Calculated properties

GGA-PBEsol gives HfZrTi₂Nb₂N₆ (#156) (m/n superlattice, m = 1, n = 1) an electronic density of states near the Fermi level (within about 0.4 eV) of 0.393 states/eV per atom.

GGA-PBE gives Ta2CN (P-6m2) (2 + 2 superlattice) an electronic density of states near the Fermi level (within about 0.4 eV) of 0.499 states/eV per atom.

GGA-PBE gives cubic Laves phase HfFe₂ (remark: doubtful) an electronic density of states near the Fermi level (within about 0.4 eV) of 0.808 states/eV per atom.

PW91 gives In₂Ga₂P₂BiSb (#156) (m/n superlattice, m = 1, n = 1) an electronic density of states near the Fermi level (within about 0.4 eV) of 0.243 states/eV per atom.

GGA-PBE gives Ni₂Pt₂GeSi₃ (#6) (m/n superlattice, m = 2, n = 2) an electronic density of states near the Fermi level (within about 0.4 eV) of 0.297 states/eV per atom.

GGA-PBE gives ZrN (P63/mmc) an electronic density of states near the Fermi level (within about 0.4 eV) of 0.299 states/eV per atom.

r²SCAN gives ordered HfSe₀.₅Te₁.₅ (#156) an electronic density of states near the Fermi level (within about 0.4 eV) of 0.199 states/eV per atom.

r²SCAN predicts that SrNaIn2 (Fm-3m) has an electronic density of states near the Fermi level (within about 0.4 eV) of 0.455 states/eV per atom.

r2SCAN+rVV10 predicts that TaNbW₂Mo₂ (#38) (m/n superlattice, m = 1, n = 1) has an electronic density of states near the Fermi level (within about 0.4 eV) of 0.466 states/eV per atom.

GGA-PBE gives MnSnNP (#156) an electronic density of states near the Fermi level (within about 0.4 eV) of 0.492 states/eV per atom, a near-EF spin polarization of -20.22 % and a max. atomic spin moment ms of 1.803 μ_B.

GGA-PBE gives NbWSe2S2 (P3m1) (4 + 4 superlattice) (remark: doubtful) an electronic density of states near the Fermi level (within about 0.4 eV) of 0.396 states/eV per atom.

GGA-PBEsol predicts that tantalum diantimonide (#12) has an electronic density of states near the Fermi level (within about 0.4 eV) of 0.204 states/eV per atom.

DFT-LDA gives Ta6SnSb (Pm-3) (1 + 1 superlattice) (remark: doubtful) an electronic density of states near the Fermi level (within about 0.4 eV) of 0.674 states/eV per atom.

GGA-PBEsol gives Li₄Hf₂TaV (#25) (m/n superlattice, m = 2, n = 2) an electronic density of states near the Fermi level (within about 0.4 eV) of 0.791 states/eV per atom.

rSCAN gives Pt (Fm-3m) an electronic density of states near the Fermi level (within about 0.4 eV) of 1.501 states/eV per atom.

GGA-PBEsol gives Pt₂SSeTe₂ (#156) an electronic density of states near the Fermi level (within about 0.4 eV) of 0.316 states/eV per atom.

GGA-PBE gives CeLaTa₂S₂ (#99) an electronic density of states near the Fermi level (within about 0.4 eV) of 1.495 states/eV per atom.

r²SCAN gives MnRuO₃ (#161) (remark: doubtful) an electronic density of states near the Fermi level (within about 0.4 eV) of 0.401 states/eV per atom, a near-EF spin polarization of 95.44 % and a max. atomic spin moment ms of 3.358 μ_B.

r²SCAN gives ordered Hf₀.₅Ti₀.₅Si (#26) (m/n superlattice, m = 1, n = 1) an electronic density of states near the Fermi level (within about 0.4 eV) of 0.323 states/eV per atom.

LAK predicts that Pt₂S₂SeTe (#6) has an electronic density of states near the Fermi level (within about 0.4 eV) of 0.162 states/eV per atom.

LAK gives HgAs₂ (#98) an electronic density of states near the Fermi level (within about 0.4 eV) of 0.140 states/eV per atom.

GGA-PBEsol gives Ti₂CoCu (#129) an electronic density of states near the Fermi level (within about 0.4 eV) of 0.980 states/eV per atom, a near-EF spin polarization of -25.40 % and a max. atomic spin moment ms of 1.252 μ_B.

r²SCAN gives LiAg₃ (#139) an electronic density of states near the Fermi level (within about 0.4 eV) of 0.273 states/eV per atom.

r2SCAN+rVV10 predicts that YTaGe₂ (#26) has an electronic density of states near the Fermi level (within about 0.4 eV) of 0.342 states/eV per atom.

GGA-PBEsol predicts that MnCo₂Ni (#156) has an electronic density of states near the Fermi level (within about 0.4 eV) of 1.364 states/eV per atom, a near-EF spin polarization of -12.42 % and a max. atomic spin moment ms of 1.556 μ_B.

LDA (VWN) gives LiSc (#123) (m/n superlattice, m = 1, n = 1) an electronic density of states near the Fermi level (within about 0.4 eV) of 1.312 states/eV per atom.

rev-vdW-DF2 predicts that YIrMg (#74) has an electronic density of states near the Fermi level (within about 0.4 eV) of 0.587 states/eV per atom.

GGA-PBEsol gives HfZrW₂N₄ (#187) (m/n superlattice, m = 2, n = 2) an electronic density of states near the Fermi level (within about 0.4 eV) of 0.193 states/eV per atom.

GGA-PBEsol gives Pd₂Cu₂InSnBi₂ (#156) (m/n superlattice, m = 1, n = 1) an electronic density of states near the Fermi level (within about 0.4 eV) of 0.372 states/eV per atom.

r²SCAN gives Ni2In-type MnNiSi an electronic density of states near the Fermi level (within about 0.4 eV) of 0.512 states/eV per atom, a near-EF spin polarization of -15.68 % and a max. atomic spin moment ms of 2.861 μ_B.

TPSS predicts that ZrSi₂CGe₂ (#44) (remark: doubtful) has an electronic density of states near the Fermi level (within about 0.4 eV) of 0.394 states/eV per atom.

GGA-PBEsol predicts that A15 InNb₃ (remark: doubtful: the average over energy may be far from the value at the Fermi level itself, and can even change the other way) has an electronic density of states near the Fermi level (within about 0.4 eV) of 1.320 states/eV per atom.